Simulation summary

interfacial Hf in the Ru(0001)/Ti-TiN(111) coincidence interface (Ti-terminated TiN), Γ = 1/1.01 atoms/nm², 16:13 interface supercell, twisted by 13.9°, TiN lattice strained 0.3% and 0.3%
functional: DFT (PBEsol)
remark: the same calculation in r2SCAN missed its lab check; an idealized interface, with no sites tried inside the TiN; the conductor would break within itself first
change in ideal work of separation per segregant atom, Rice-Wang thermodynamic model, segregant on the Ru fracture surface (negative if embrittling): -1.09 eV

In solute atom at the [001] symmetric tilt Σ5 (310) grain boundary in face-centred cubic Rh, A = 0.91 nm² per solute
functional: DFT (r2SCAN)
remark: only its sign was checked against measurements
ΔW_sep per solute atom (Rice-Wang), solute at the most stable site of either fracture surface, negative for embrittlement: -1.03 eV
solute-induced change in work of separation, with the solute at its most stable site on either fracture surface: -0.18 J m-2

Si substituting for Cu at the coincidence interface of Al-terminated θ-CuAl2(001) with Ti(0001), one solute per 1.08 nm² of interface, lattice-matched at 3:15 surface cells with a 15° twist, mismatch strain of 0.1% and -3.6% taken up by Ti
functional: DFT (PBEsol)
remark: the same calculation in r2SCAN missed its lab check; an idealized interface, with no sites tried inside the Ti; the partner has distorted; the interface was relaxed in a higher electronic state; the conductor would break within itself first; the fracture surfaces are metastable
change in ideal work of separation per segregant atom, Rice-Wang thermodynamic model, segregant on the Ti fracture surface (negative if embrittling): 0.70 eV

Ni at the coincidence interface of Ir(111) with Ta-terminated WC-type TaN(0001), one solute atom per 1.02 nm², matched at 16:13 surface cells, rotated by 13.9°, TaN strained by 2.7% and 2.7%
functional: DFT (PBEsol)
remark: the same calculation in r2SCAN missed its lab check; an idealized interface, with no sites tried inside the TaN; the conductor would break within itself first
change in ideal work of separation per segregant atom, Rice-Wang thermodynamic model, segregant on the Ir fracture surface (negative if embrittling): 0.19 eV

Zr substituting for Hf at the (-111) twin boundary in monoclinic HfO₂, q = 0, 1 solute atom per 1.32 nm²
functional: hybrid DFT (HSE06)
remark: not checked against measurements
solute-induced change in the work of separation per solute atom in the Rice-Wang model, solute staying where cleavage leaves it (negative = embrittling): 0.05 eV

Cl solute at the Σ5(310)[001] STGB in bcc W, A = 0.79 nm² per solute
functional: RPBE
remark: only its sign in r2SCAN was checked against measurements
ΔW_sep per solute atom (Rice-Wang), solute at the most stable site of either fracture surface, negative for embrittlement: -5.39 eV

Mn incorporated on the Si sublattice where Si-terminated CoSi₂(111) meets Ru(0001) in a coincidence lattice, one solute per 0.86 nm² of interface, lattice-matched at 7:13 surface cells with a 5.2° twist, mismatch strain of 2% and 2% taken up by Ru
functional: RPBE
remark: the same calculation in r2SCAN missed its lab check; an idealized interface, with no sites tried inside the Ru; the conductor would break within itself first
Rice-Wang change in work of separation per solute atom, solute on the CoSi₂ fracture surface (negative if embrittling): -0.63 eV

Zr-doped Mo(110)/bilayer graphene coincidence interface, one solute in every 1.12 nm², 16:22 surface cells coincident, 6.2° twist, graphene lattice strained by -0.1% and -2.6%
functional: r²SCAN+rVV10
remark: the same calculation in r2SCAN missed its lab check; an idealized interface, with no sites tried inside the graphene
Rice-Wang strengthening potency per solute atom for solute remaining on graphene after fracture (negative for an embrittler): 6.08 eV
change in the work of separation per unit area with the solute on the graphene fracture surface: 0.87 J m-2

interfacial F in the Cu(111)/TaN(111) coincidence cell (rocksalt TaN terminated by Ta), Γ = 1/0.72 atoms/nm², 13:9 interface supercell, twisted by 13.9°, TaN lattice strained -2.3% and -2.3%
functional: RPBE
remark: the same calculation in r2SCAN missed its lab check; an idealized interface, with no sites tried inside the TaN; the partner has distorted; the conductor would break within itself first
Rice-Wang change in work of separation per solute atom, solute on the TaN fracture surface (negative if embrittling): -2.67 eV

silver at the coincidence-lattice interface of rhodium (111) with the tantalum-terminated (0001) face of WC-type TaN, Γ = 1/1.00 atoms/nm², 16:13 interface supercell, twisted by 13.9°, TaN lattice strained 1.5% and 1.5%
functional: DFT (r2SCAN)
remark: this method missed its lab check; an idealized interface, with no sites tried inside the TaN; the host has moments that may be an artifact; the conductor would break within itself first
change in ideal work of separation per segregant atom, Rice-Wang thermodynamic model, segregant on the Rh fracture surface (negative if embrittling): -0.77 eV
change in the Griffith work of interfacial separation due to the solute (solute on the Rh fracture surface): -0.12 J m-2

Si substitution for Ta at the (10-12) TB in WC-type TaN, A = 0.69 nm² per solute
functional: DFT (r2SCAN)
remark: not checked against measurements
solute-induced change in the work of separation per solute atom in the Rice-Wang model, solute staying where cleavage leaves it (negative = embrittling): -0.73 eV
change in work of separation per unit area (solute left in its as-cleaved position): -0.17 J m-2
FS segregation energy of the solute from a substitutional site in bulk TaN, solute remaining at the site exposed by cleavage (negative = bound): -2.72 eV

Cl at the coincidence interface of Ru(0001) with bcc Ta(110), one solute atom per 0.76 nm², matched at 6:5 surface cells, rotated by 19.5°, Ta strained by 0.2% and -1.8%
functional: DFT (r2SCAN)
remark: this method missed its lab check; an idealized interface, with no sites tried inside the Ta; the conductor would break within itself first
change in ideal work of separation per segregant atom, Rice-Wang thermodynamic model, segregant on the Ru fracture surface (negative if embrittling): -4.78 eV
change in the Griffith work of interfacial separation due to the solute (solute on the Ru fracture surface): -1.01 J m-2